First-principles data

amorphous In-Ga oxide (In:Ga = 1:2), Ga atom (bonded to 5 O; 3.57 Å from the defect) at interstitial H (charge -1; as H on metal; nearest metals In at 1.8 Å, Ga at 2.3 Å, Ga at 2.5 Å, In at 3.0 Å and In at 3.1 Å) by r²SCAN (remark: such values missed their lab check; a learned potential made the glass; usually not the lowest form at this charge) -> nuclear quadrupole coupling constant C_Q of ⁷¹Ga -14.0 MHz, EFG asymmetry parameter η 0.86
amorphous gallium zinc oxide with an atomic Ga:Zn ratio of 5:1, Ga atom (bonded to 5 O; to 6 O without the defect; 3.48 Å from the defect) at an O vacancy (charge +2; the missing O was bonded to 3 Ga; nearest metals Ga at 2.0 Å, Ga at 2.1 Å, Ga at 2.7 Å, Ga at 2.7 Å and Zn at 3.2 Å) by LAK on r2SCAN geometries (remark: such values missed their lab check; a learned potential made the glass; the sign means little, as η is near 1) -> nuclear quadrupole coupling constant C_Q of ⁷¹Ga 18.2 MHz
amorphous indium gallium oxide with an atomic In:Ga ratio of 1:5, Ga atom (bonded to 4 O and 1 H; to 4 O without the defect; 2.11 Å from the defect) at interstitial H (charge -1; as H on metal; nearest metals Ga at 1.6 Å, Ga at 2.1 Å, In at 2.9 Å, Ga at 3.0 Å and Ga at 3.0 Å) by HSE06 on r2SCAN geometries (remark: such values missed their lab check; a learned potential made the glass; usually not the lowest form at this charge) -> nuclear quadrupole coupling constant C_Q of ⁷¹Ga -13.0 MHz
amorphous In-Ga-Zn oxide (In:Ga:Zn = 1:4:1), Ga atom (bonded to 4 O; 3.40 Å from the defect) at interstitial H (charge -1; as H on metal; nearest metals Ga at 1.6 Å, Zn at 2.7 Å, Ga at 3.1 Å, Ga at 3.2 Å and Zn at 3.3 Å) by LAK on r2SCAN geometries (remark: such values missed their lab check; a learned potential made the glass; usually not the lowest form at this charge) -> nuclear quadrupole coupling constant C_Q of ⁷¹Ga -13.9 MHz